r2SCAN+D4 predicts that WOCl4 (I4) has an E<sub>form</sub> of -1.43 eV atom⁻¹. As measured, WOCl4 (I4) has a formation enthalpy of -671.11 kJ/mol (single crystal, 298.15 K, solution calorimetry).
DFT-r2SCAN predicts that Li<sub>3</sub>Ca<sub>3</sub>As<sub>2</sub>N (P31m) has an E<sub>form</sub> of -0.97 eV atom⁻¹.